formula, space group, theory, remark, energy of mixing from LiTiIrSn and NaTiIrSn in the F-43m structure [meV/atom]
cubic NaLi3Ti4Ir4Sn4, No. 215, SCAN+rVV10, doubtful: it includes the strain energy of another functional's geometry, 6.463